At the r2SCAN meta-GGA level, a neutral Fe vacancy in L10 FePt (space group P4/mmm) (Fe-rich) shows an energy of formation of 1.5 eV.

According to r2SCAN+rVV10, a neutral silver-site vacancy (V_Ag) in orthorhombic InAgTeSe (space group I2₁2₁2₁, No. 24) (Ag-rich) has an energy of formation of 0.5 eV.

According to r2SCAN meta-GGA, a neutral oxygen-site vacancy (V_O) in monoclinic CaSr₄O₅ (space group C2/m, No. 12) (O-rich) has an energy of formation of 6.9 eV.

At the r2SCAN meta-GGA level, a neutral gallium-site vacancy (V_Ga) in monoclinic GaMnF₅ (space group C2/c, No. 15) (Ga-rich) shows an energy of formation of 6.5 eV.

According to r2SCAN+rVV10, a neutral copper-site vacancy (V_Cu) in cubic AgCu₄Er (space group F-43m, No. 216) (Cu-rich) has an energy of formation of 1.2 eV.

According to r2SCAN meta-GGA, a neutral platinum-site vacancy (V_Pt) in tetragonal Pt₂ErSi₂ (space group P4/nmm, No. 129) (Pt-rich) has an energy of formation of 1.8 eV.

According to r2SCAN+U, a neutral oxygen-site vacancy (V_O) in wolframite-type MoMgO₄ (O-rich) has an energy of formation of 4.3 eV.

According to r2SCAN+U, a neutral iron-site vacancy (V_Fe) in monoclinic FeCaF₅ (space group P2₁/c, No. 14) (Fe-rich) has an energy of formation of 12.3 eV.

At the r2SCAN meta-GGA level, a neutral O vacancy in HgGa2O4 (space group Fd-3m) (O-rich) shows an energy of formation of 2.5 eV.

According to r2SCAN meta-GGA, a neutral nickel-site vacancy (V_Ni) in monoclinic Pt₂Ni₅ (space group C2/m, No. 12) (Ni-rich) has an energy of formation of 1.2 eV.

According to r2SCAN meta-GGA, a neutral indium-site vacancy (V_In) in monoclinic InCdAgS₃ (space group Cm, No. 8) (In-rich) has an energy of formation of 4.2 eV.

According to r2SCAN+rVV10, a neutral oxygen-site vacancy (V_O) in monoclinic PbTeO₃ (space group P2₁/m, No. 11) (O-rich) has an energy of formation of 2.5 eV.

At the r2SCAN meta-GGA level, a neutral copper-site vacancy (V_Cu) in tetragonal Zn₂AgCu (space group P4/mmm, No. 123) (Cu-rich) shows an energy of formation of 0.3 eV.

At the r2SCAN+rVV10 level, a neutral selenium-site vacancy (V_Se) in orthorhombic SbAsSe₃ (space group Pnma, No. 62) (Se-rich) shows an energy of formation of 1.4 eV.

At the r2SCAN+rVV10 level, a neutral tungsten-site vacancy (V_W) in monoclinic WTeSe (space group C2/m, No. 12) (W-rich) shows an energy of formation of 2.0 eV.

At the r2SCAN meta-GGA level, a neutral nitrogen-site vacancy (V_N) in monoclinic MnCaNa₃N₃ (space group C2/m, No. 12) (N-rich) shows an energy of formation of 0.4 eV.

According to r2SCAN meta-GGA, a neutral silver-site vacancy (V_Ag) in monoclinic HgAg₄Ge₂S₇ (space group Cc, No. 9) (Ag-rich) has an energy of formation of 0.9 eV.

At the r2SCAN meta-GGA level, a neutral In vacancy in Nd2Rh4In3 (space group Cmce) (In-rich) shows an energy of formation of 2.3 eV.

At the r2SCAN meta-GGA level, a neutral oxygen-site vacancy (V_O) in monoclinic BiKO₂ (space group C2/c, No. 15) (O-rich) shows an energy of formation of 3.5 eV.

At the r2SCAN meta-GGA level, a neutral oxygen-site vacancy (V_O) in Ruddlesden-Popper Ti₃Ca₄O₁₀ (O-rich) shows an energy of formation of 5.4 eV.

At the r2SCAN meta-GGA level, a neutral thorium-site vacancy (V_Th) in monoclinic Pd₂Th₃Si₄ (space group C2/m, No. 12) (Th-rich) shows an energy of formation of 4.5 eV.

At the r2SCAN meta-GGA level, a neutral indium-site vacancy (V_In) in orthorhombic InScS₃ (space group Cmc2₁, No. 36) (In-rich) shows an energy of formation of 4.6 eV.

According to r2SCAN+rVV10, a neutral bismuth-site vacancy (V_Bi) in orthorhombic Bi₅Au₃Cs₂ (space group Ibam, No. 72) (Bi-rich) has an energy of formation of 0.5 eV.

At the r2SCAN meta-GGA level, a neutral aluminum-site vacancy (V_Al) in cubic Al₁₆Rh₇Hf₆ (space group Fm-3m, No. 225) (Al-rich) shows an energy of formation of 2.5 eV.